Calculated properties

| formula | space group | system | experiment | theory | remark | result |
|---|---|---|---|---|---|---|
| Ag2CaZn2 (100) | No. 139 | 4.1 Å thick film | - | PET-MAD-S 1.6 (machine-learned potential) | - | γ_surf 0.81 J/m2 |
| tin monosulfide (SnS) | No. 11 | - | SnS (orthorhombic): refractive index 3.6 (single crystal, infrared, extrapolated to zero wavelength, excluding lattice and free-carrier parts, infrared reflection) | PBEsol | - | threshold energy for strong absorption (10 per micrometer) 1.156 eV; R at 589 nm 54.28 %; n at 589 nm 4.896; extinction coefficient at 589 nm 2.842; n at 193 nm 1.071; extinction coefficient at 193 nm 1.975 |
| CaCoO2 | No. 65 | - | - | SCAN+rVV10 | doubtful: it includes the strain energy of another functional's geometry | ΔEf -2.15 eV/atom |
| Pb5S2SeTe2 | No. 5 | Br atom occupying a S lattice site (Br_S) (site 1 of 2), sublattice concentration 1/6 | - | SOGGA11 | doubtful: it includes the strain energy of another functional's geometry | substitutional energy 0.49 eV |
| ClH2La | No. 166 | - | - | r2SCAN+D4 | - | ΔEf -1.47 eV/atom |
| Nb2Tl5S4Cl9 | Immm | Cd substituting for Tl (6-fold site), 1 in 10 | - | DD-r2SCANH | - | calculated largest spacing between adjacent energy levels near the Fermi level 2.114 eV; largest on-site spin moment 0.057 μ_B |
| Ag3Mg2Sc2 | No. 166 | Hf atom occupying a Sc lattice site (Hf_Sc), sublattice concentration 1/8 | - | PBEsol | - | electronic DOS in a window of about ±0.4 eV centered on the Fermi energy 0.624 states/eV per atom |
| tetragonal CuO2Sr | - | Ce atom occupying a Sr lattice site (Ce_Sr), sublattice concentration 1/8 | - | HSE06 | doubtful: it includes the strain energy of another functional's geometry | substitutional energy -4.05 eV |